DFT results

Compound & Case & Theory & Remark & Lower limit of the common logarithm of the Ru(0001)-to-SiO$_2$ uptake-rate ratio at 150 °C & Lower limit of the common logarithm of the Ru(0001)-to-SiO$_2$ uptake-rate ratio at 250 °C & Lower limit of the common logarithm of the Ru(0001)-to-SiO$_2$ uptake-rate ratio at 350 °C & Upper bound on log10 of the uptake-rate ratio, Ru(0001) to SiO$_2$, at 150 °C & Upper bound on log10 of the uptake-rate ratio, Ru(0001) to SiO$_2$, at 250 °C & Upper bound on log10 of the uptake-rate ratio, Ru(0001) to SiO$_2$, at 350 °C \\
\hline
clean ruthenium (0001) versus OH-terminated amorphous SiO$_2$ (4.1 OH/nm²) & initial uptake of (benzene)(1,3-cyclohexadiene)ruthenium after the inhibitor aniline (100 Pa; a full layer wherever it stays), 10 Pa precursor partial pressure & transition-state theory on r²SCAN+rVV10 (no better than guessing on published processes) & this method missed its lab check on sticking probabilities; first steps on ideal surfaces, not a film's selectivity; one patch of a glass that a learned potential made; the limits are for a further step that takes 1 s or no time; the slab has a lower form; this approach missed its lab check on selectivity; uptake on Ru(0001) is rough; uptake on SiO2 may be too low & -2.3 & -1.8 & -1.5 & 0.4 & 3.0 & 4.8 \\